First-principles data

[r2SCAN+rVV10] otherwise H-covered diamond(110), reaction SiH3* → SiH2* + H* (decomposition of an adsorbed fragment; the group's H moves to a surface C atom that is bonded to its site) at two bonded surface atoms (C-SiH3 and bare C), calculated in a cell of 1.07 square nanometers (remark: the reference surface relaxed to a lower form): zero-point correction to the activation barrier = -0.08 eV, zero-point correction to the reaction energy = 0.08 eV